Q: What does r2SCAN with semicore states give for a Ga atom (bonded to 5 O at 1.86 to 2.10 Å) in a-In–Ga–Zn–O with cation ratio In:Ga:Zn = 2:1:1 (melt-quench model no. 2, without defects) (remark: such values missed their lab check; a learned potential made the glass)?
A: The ⁷¹Ga quadrupolar coupling constant C_Q is -16.1 MHz.

Task: estimate the r²SCAN result for a Ga atom (bonded to 4 O; 3.61 Å from the defect) at an O vacancy holding one H (charge -1; as H on metal; the missing O was bonded to 3 In and 1 Ga; nearest metals In at 1.6 Å, In at 1.8 Å, In at 2.2 Å, Zn at 3.5 Å and Ga at 3.6 Å) in InGaZnO4 in the amorphous phase (remark: such values missed their lab check; a learned potential made the glass; metals trap two of the electrons, and in HSE06 such forms are almost never as stable as charge +1).
Answer: ⁷¹Ga quadrupolar coupling constant C_Q -12.2 MHz and η_Q 0.48